DFT results

## chlorinated m-HfO2(-111), Cl areal density 9.2 × 10¹⁴ cm⁻², reaction Hf(CNCH3)2* + 4 Cl* → Hf vacancy + HfCl4(CNCH3)2(g) at a top Hf atom (originally bonded to 4 O and 3 Cl), 1.31 nm^2 surface supercell
HSE06-D3(BJ)//r2SCAN+rVV10 results
remark: not checked against measurements; a state may be metastable; includes the strain of a crowded layer; may include a rearrangement of the surface
ΔE_des of the etch product: 2.53 eV

## Ca1 O1 (Fm-3m, No. 225), [110] tensile deformation with full transverse and shear relaxation
r2SCAN results
lateral strain ε_lat normal to the plane containing the load axis and [001] at 15% longitudinal tensile strain: -1.5 %

## a shorted capacitor of polar (Pca21) ZrO2 (001) between Au(111) electrodes, 8 cation planes thick, fcc Au strained to fit the film, abrupt single-domain model, polarization counted from cubic fluorite, at the interface that the polarization points toward
r2SCAN+rVV10 results
remark: not checked against measurements; an electrode reconstructed; the film reconstructed here
Zr(film)–Au(electrode) contacts per unit interface area: 22.5 per nm²
closest Zr(film)···Au(electrode) contact: 2.89 Å
mean contact distance between the film's zirconium and the electrode's gold atoms: 3.25 Å

## ligand-exchange pathway from NiHCl + BH3 to NiH2 + BH2Cl in the gas phase
ωB97X-D3(BJ) results
remark: a ground state's spin is unsure
S(products) − S(reactants) at 298 K and 1 bar: 1.9 J/(mol K)
zero-point energy difference (products minus reactants): -3.7 kJ mol⁻¹